Computed values

We ran r²SCAN+rVV10 on monoclinic RuSnSb6 in C2/m and found that its nearest neighbours (Ru–Sb) is 2.61 Å, its nearest neighbours (Sb–Sb) is 2.85 Å and its nearest neighbours (Sn–Sb) is 2.91 Å. We ran DFT (r2SCAN) on orthorhombic AcMgPtZn2 in Imm2 and found that its unscreened plasma energy of free electrons is 5.32 eV, its least unscreened plasma energy over polarisations is 4.81 eV, its lowest plasmon is 11.96 eV, its plasmonic quality −ε1/ε2 at 633 nm is 1.2, its sunlight absorbed by an opaque piece is 30 % and its daylight through a 10 nm film is 35 %. When tetragonal Ca2Ag3InGe4 in P-4m2 is calculated with DFT (r2SCAN), the mean interband ε2 from 800 to 2500 nm is 22. When monoclinic Zn2P2S7 in C2 is calculated with DFT (r2SCAN), the computed band gap is 2.7 eV. We ran r²SCAN+U on Ba2CuO2F2 in I4/mmm and found that its electrons per atom (filled shells, Ba 5p) is 5.9, its band centre from the valence band top (filled shells, Ba 5p) is -10.68 eV, its electrons per atom (filled shells, Cu 3d) is 9.3, its band centre from the valence band top (filled shells, Cu 3d) is -3.88 eV, its electrons per atom (filled shells, O 2p) is 5.3 and its band centre from the valence band top (filled shells, O 2p) is -1.70 eV. When NaTi2O4 in Pnma is calculated with r²SCAN+U, the plasma frequency is 1.66 eV, the rms Fermi velocity is 2.71 ×10⁵ m/s, the resistivity times mean free path is 48.0 ×10⁻¹⁶ Ω m², the lowest plasma frequency is 0.18 eV, the highest plasma frequency is 2.87 eV and the resistivity times mean free path along best axis is 16.1 ×10⁻¹⁶ Ω m². We ran DFT (r2SCAN) on cubic V3Zn3C in Fd-3m and found that its states at the Fermi level is 0.32 per eV per atom. We ran DFT (r2SCAN) on trigonal LiMgPd2Al2 in P-3m1 and found that its reflectance (450 nm) is 36 %, its reflectance (550 nm) is 59 %, its reflectance (633 nm) is 74 % and its reflectance (650 nm) is 75 %. When Co4Ga3Ge in R3 is calculated with DFT (r2SCAN), the energy of formation is -0.1 eV per atom. When K2MgSnS4 in I-4 is calculated with r²SCAN+rVV10, the mean Bader basin volume (K) is 22.1 Å³, the mean Bader basin volume (Mg) is 6.6 Å³, the mean Bader basin volume (Sn) is 18.3 Å³ and the mean Bader basin volume (S) is 37.3 Å³. We ran DFT (r2SCAN) on MgMnRu4Ga2 in P4/mmm and found that its energy of formation is -0.2 eV per atom. When monoclinic Ba3Mg2Bi2Sb2 in C2/m is calculated with r²SCAN+rVV10, the reflectance (450 nm) is 43 %, the reflectance (550 nm) is 39 %, the reflectance (633 nm) is 38 % and the reflectance (650 nm) is 38 %. When rhombohedral Y2PdAl6Si4 in R-3m is calculated with DFT (r2SCAN), the interband ε2 (3 eV) is 17 and the interband ε2 (5 eV) is 11. We ran DFT (r2SCAN) on cubic NaSrPd4 in F-43m and found that its field gradient Vzz (Na) is 0.00 ×10²¹ V/m², its field gradient Vzz (Sr) is 0.00 ×10²¹ V/m², its field gradient Vzz (Pd) is -7.96 ×10²¹ V/m², its field gradient's asymmetry (Pd) is 0.00, its quadrupole coupling size (Pd) is 127 MHz and its highest NQR line (Pd) is 38.1 MHz. We ran DFT (r2SCAN) on monoclinic YMgAu6 in C2/m and found that its energy of formation is -0.5 eV per atom. When Y2Rh5AgB2 in P4/mbm is calculated with DFT (r2SCAN), the states at the Fermi level per eV per atom of its element (Y 4d) is 0.30, the states at the Fermi level per eV per atom of its element (Rh 4d) is 0.48, the states at the Fermi level per eV per atom of its element (Ag 4d) is 0.11 and the states at the Fermi level per eV per atom of its element (B 2p) is 0.25.